## TlIn₂AcBr₆ [R3]
r²SCAN+rVV10 results
me* (DOS): 4.9 m0
effective conduction band density of states (300 K): 2.7e+20 per cm³
E_CB2 − E_CB1: 0.20 eV
hole effective mass mp*: 2.0 m0
hole density-of-states effective mass: 1.7 m0
effective valence band density of states (300 K): 5.4e+19 per cm³

## NiCoPuO6 [P-31c]
r²SCAN+U results
me* (DOS): 6.4 m0
effective conduction band density of states (300 K): 4.1e+20 per cm³
energy of the next same-spin conduction band above the lowest conduction band: 0.00 eV
energy distance to the bottom of the conduction band of opposite spin: 0.28 eV
hole effective mass mp*: 3.3 m0
hole density-of-states effective mass: 4.6 m0

## C₁₀H₁₂N₆O [C2/c]
r²SCAN+rVV10 results
me* (DOS): 9.0 m0
effective conduction band density of states (300 K): 6.7e+20 per cm³
E_CB2 − E_CB1: 0.33 eV
hole effective mass mp*: 5.8 m0
hole density-of-states effective mass: 7.1 m0
effective valence band density of states (300 K): 4.7e+20 per cm³

## RbTl₂I₃ [I4/mmm]
r²SCAN+rVV10 results
me* (DOS): 1.2 m0
effective conduction band density of states (300 K): 3.4e+19 per cm³
E_CB2 − E_CB1: 0.07 eV
hole effective mass mp*: 0.62 m0
hole density-of-states effective mass: 1.7 m0
effective valence band density of states (300 K): 5.6e+19 per cm³

## C₁₆H₁₂Cl₂N₄Zn [P1̄]
r²SCAN+rVV10 results
me* (DOS): 3.9 m0
effective conduction band density of states (300 K): 1.9e+20 per cm³
E_CB2 − E_CB1: 0.14 eV
hole effective mass mp*: 8.0 m0
hole density-of-states effective mass: 9.0 m0
effective valence band density of states (300 K): 6.8e+20 per cm³

## LiSrPuSe₃ [P2₁/m]
r²SCAN+rVV10 results
me* (DOS): 12 m0
effective conduction band density of states (300 K): 9.8e+20 per cm³
energy of the next same-spin conduction band above the lowest conduction band: 0.00 eV
energy distance to the bottom of the conduction band of opposite spin: 0.63 eV
hole effective mass mp*: 0.60 m0
hole density-of-states effective mass: 0.91 m0

## C₈H₁₀ClNO₃ [P1̄]
r²SCAN+rVV10 results
me* (DOS): 7.3 m0
effective conduction band density of states (300 K): 4.9e+20 per cm³
E_CB2 − E_CB1: 0.12 eV
hole effective mass mp*: 31 m0
hole density-of-states effective mass: 20 m0
effective valence band density of states (300 K): 2.2e+21 per cm³

## LiThPdIn [F4̄3m]
r2SCAN results
me* (DOS): 1.9 m0
effective conduction band density of states (300 K): 6.5e+19 per cm³
E_CB2 − E_CB1: 1.55 eV
hole effective mass mp*: 0.69 m0
hole density-of-states effective mass: 2.7 m0
effective valence band density of states (300 K): 1.1e+20 per cm³

## BaGa₄Sb₂O₁₂ [I4/m]
r2SCAN results
me* (DOS): 0.32 m0
effective conduction band density of states (300 K): 4.6e+18 per cm³
E_CB2 − E_CB1: 1.90 eV
hole effective mass mp*: 2.9 m0
hole density-of-states effective mass: 2.6 m0
effective valence band density of states (300 K): 1.1e+20 per cm³

## WMo₂O₈ [C2/m]
r²SCAN+U+rVV10 results
me* (DOS): 5.3 m0
effective conduction band density of states (300 K): 3.1e+20 per cm³
energy of the next same-spin conduction band above the lowest conduction band: 0.19 eV
hole effective mass mp*: 1.1 m0
hole density-of-states effective mass: 2.8 m0
effective valence band density of states (300 K): 1.2e+20 per cm³

## Cs₂K₂PuO₆ [C2/m]
r2SCAN results
me* (DOS): 45 m0
effective conduction band density of states (300 K): 7.7e+21 per cm³
E_CB2 − E_CB1: 1.09 eV
hole effective mass mp*: 4.7 m0
hole density-of-states effective mass: 9.3 m0
effective valence band density of states (300 K): 7.1e+20 per cm³

## Pr3Cu3Sb4 [I-43d]
r2SCAN results
me* (DOS): 0.38 m0
effective conduction band density of states (300 K): 5.9e+18 per cm³
E_CB2 − E_CB1: 0.00 eV
hole effective mass mp*: 0.83 m0
hole density-of-states effective mass: 3.6 m0
effective valence band density of states (300 K): 1.7e+20 per cm³